Simulation summary

Crystal & Symmetry & System & Method & ¹⁷O isotropic hyperfine coupling constant [MHz] & Anisotropic part b of the ¹⁷O hyperfine interaction (A∥ = a_iso + 2b) [MHz] & ¹⁷O quadrupolar coupling constant C_Q [MHz] & Quadrupole asymmetry parameter & Spin-up minus spin-down electron count in the atom's Voronoi cell [electrons] & N_s↑ − N_s↓ in the atom's PAW sphere [electrons] \\
\hline
HfSiO₄ (hafnium silicate) & I4₁/amd, #141 & Al-on-Si substitution complexed with a P-on-Si substitution, charge +1, spin 1/2, about Cs symmetry, nucleus: O with 1 Si at 1.63 Å and 2 Hf at 2.11 to 2.31 Å, 2.77 Å from the atom with the most spin, mean of 2 alike & HSE06 & -5.30 & -5.80 & 2.95 & 0.85 & 0.031 & 0.001 \\